r2SCAN+D3(BJ) run on Hg2AsI2 [P-1], at 6 GPa (remark: without LO-TO splitting) finished: highest phonon wavenumber at q = 0 (without LO–TO splitting) = 264 cm^-1
PET-MAD-S 1.6 (machine-learned potential) run on L12 Co3Ta, (111) plane strained biaxially by +2.4% (remark: without LO-TO splitting) finished: highest phonon wavenumber at q = 0 (without LO–TO splitting) = 259 cm^-1
MACE-MPA-0 (machine-learned potential) run on tetragonal Fe2B [I4/mcm] (remark: without LO-TO splitting) finished: highest phonon wavenumber at q = 0 (without LO–TO splitting) = 519 cm^-1
SevenNet-0 (machine-learned potential) run on RhLaF6 [R-3] (remark: without LO-TO splitting) finished: highest phonon wavenumber at q = 0 (without LO–TO splitting) = 514 cm^-1
GGA-PBEsol run on Zn2AgCu2Ca [P-3m1] (remark: without LO-TO splitting) finished: highest phonon wavenumber at q = 0 (without LO–TO splitting) = 209 cm^-1
r²SCAN run on Co3Al2B2 [Cmmm] (remark: without LO-TO splitting) finished: highest phonon wavenumber at q = 0 (without LO–TO splitting) = 887 cm^-1
r²SCAN run on ZnHg2MgTe4 [Pmm2], same cell size and shape as CdHg2ZnTe4 (remark: without LO-TO splitting) finished: highest phonon wavenumber at q = 0 (without LO–TO splitting) = 245 cm^-1
GGA-PBEsol run on Al2Ge2O7 [C2/m] (remark: without LO-TO splitting) finished: highest phonon wavenumber at q = 0 (without LO–TO splitting) = 1099 cm^-1